Q: What does r2SCAN give for tetragonal intermetallic TiTaAl6 in P4/mmm (-1% (001) biaxial strain)?
A: The density of states within about 0.2 eV of the Fermi level is 0.245 states/eV per atom.

Q: What does PBE give for Mo6PtAl in Pm-3 (+2% uniaxial strain along [001]) (remark: doubtful)?
A: The density of states within about 0.2 eV of the Fermi level is 0.618 states/eV per atom.

Q: What does PBE+D3(BJ) give for TaAsCl in R3m (at 1 GPa)?
A: The density of states within about 0.2 eV of the Fermi level is 0.462 states/eV per atom.

Task: estimate the rSCAN result for tetragonal intermetallic CoNiAl2 in P4/mmm (1.5 GPa).
Answer: density of states within about 0.2 eV of the Fermi level 0.490 states/eV per atom and mean Fermi velocity 4.168 10⁵ m/s

Q: What does r2SCAN give for orthorhombic titanium niobium nitride (Ti3Nb2N5) in Immm (+2% biaxial strain parallel to (001), zero out-of-plane strain)?
A: The density of states within about 0.2 eV of the Fermi level is 0.478 states/eV per atom and the mean in-plane stress, positive in tension is 12.79 GPa.

Task: estimate the PBE result for L21 ScPd2In.
Answer: density of states within about 0.2 eV of the Fermi level 0.513 states/eV per atom, mean Fermi velocity 6.373 10⁵ m/s, shear modulus (Hill average) 38.39 GPa, Young's modulus (Hill average) 104.0 GPa, elastic constant C11 144.8 GPa and elastic constant C12 106.1 GPa

Task: estimate the PW91 result for rhombohedral sodium lithium niobium selenide (NaLiNb2Se6) in R32 (6 GPa) (remark: doubtful).
Answer: density of states within about 0.2 eV of the Fermi level 0.186 states/eV per atom

Q: What does optB88-vdW give for InNbS4 in P-6m2 (+1% uniaxial strain along [11-20])?
A: The density of states within about 0.2 eV of the Fermi level is 1.043 states/eV per atom, the energy relative to the unstrained cell is 0.409 meV/atom and the uniaxial stress, positive in tension is 0.587 GPa.

Task: estimate the r2SCAN result for monoclinic ordered Ta0.2Nb0.8N in Cm (-3% (001) biaxial strain).
Answer: density of states within about 0.2 eV of the Fermi level 0.076 states/eV per atom, energy relative to the unstrained cell 47.78 meV/atom and mean in-plane stress, positive in tension -24.50 GPa

Q: What does PBE give for tetragonal calcium titanium ruthenium oxide (Ca2TiRuO6) in P4/mmm?
A: The density of states within about 0.2 eV of the Fermi level is 0.350 states/eV per atom and the spin polarisation near the Fermi level is 2.19 %.

Task: estimate the SCAN result for rutile-type iridium oxide (+1.5% (110) biaxial strain).
Answer: density of states within about 0.2 eV of the Fermi level 0.503 states/eV per atom

Q: What does WC give for FePd3 in Pm-3m (on the lattice of FeCo3)?
A: The density of states within about 0.2 eV of the Fermi level is 0.939 states/eV per atom, the mean Fermi velocity is 3.011 10⁵ m/s, the spin polarisation near the Fermi level is -51.25 % and the largest spin moment on one atom is 2.864 μB.
Measurements on unstrained FePd3 (Cu3Au type, Pm-3m) find an ordered moment of 2.86 μB (for Fe).